crystal & space group & system & theory & remark & result \\
\hline
Cr2AlNbSe6 & R3 & under biaxial strain of -0.75% in the (0001) plane & r2SCAN & - & density of states within about 0.2 eV of the Fermi level 0.245 states/eV per atom; spin polarisation near the Fermi level -96.89 %; largest spin moment on one atom 2.887 μB \\
MoSi2-type AlAu2 & - & - & PBEsol & - & density of states within about 0.2 eV of the Fermi level 0.233 states/eV per atom; mean Fermi velocity 11.64 10⁵ m/s \\
PdAu3 & I4/mmm & +0.75% uniaxial strain along [001] & PBEsol & - & density of states within about 0.2 eV of the Fermi level 0.326 states/eV per atom; mean Fermi velocity 9.147 10⁵ m/s; energy relative to the unstrained cell 0.132 meV/atom; uniaxial stress, positive in tension 0.357 GPa \\
1T-TiTe2 & P-3m1 & +3% biaxial strain in the (0001) plane & PBE+D3(BJ) & - & density of states within about 0.2 eV of the Fermi level 0.478 states/eV per atom; mean Fermi velocity 3.958 10⁵ m/s; energy relative to the unstrained cell 13.35 meV/atom; mean in-plane stress, positive in tension 2.672 GPa \\
indium bismuthide & Fm-3m & - & PBE+SOC & - & density of states within about 0.2 eV of the Fermi level 0.470 states/eV per atom; mean Fermi velocity 11.64 10⁵ m/s \\
InSnO3Br & Pmmm & - & r2SCAN & doubtful & density of states within about 0.2 eV of the Fermi level 0.053 states/eV per atom \\
CuAlOSe & R3m & - & PBE+D3 & - & density of states within about 0.2 eV of the Fermi level 0.245 states/eV per atom; mean Fermi velocity 4.787 10⁵ m/s \\
W3Pt & Pm-3m & constrained to the Fe3Pt lattice & PBE & - & density of states within about 0.2 eV of the Fermi level 0.600 states/eV per atom; mean Fermi velocity 8.101 10⁵ m/s \\
AlCNi3 & Pm-3m & +4.5% uniaxial strain along [110] & rev-vdW-DF2 & - & density of states within about 0.2 eV of the Fermi level 0.428 states/eV per atom \\
VWS2Se2 & P3m1 & - & rev-vdW-DF2 & - & density of states within about 0.2 eV of the Fermi level 0.320 states/eV per atom; spin polarisation near the Fermi level -34.48 %; largest spin moment on one atom 0.717 μB \\
Hg2AsCl & P3m1 & constrained to the Cd2AsCl lattice & PBE & - & density of states within about 0.2 eV of the Fermi level 0.178 states/eV per atom \\
Si3CGe2 & P3m1 & under biaxial strain of +2% in the (0001) plane & optB88-vdW & doubtful & density of states within about 0.2 eV of the Fermi level 0.088 states/eV per atom \\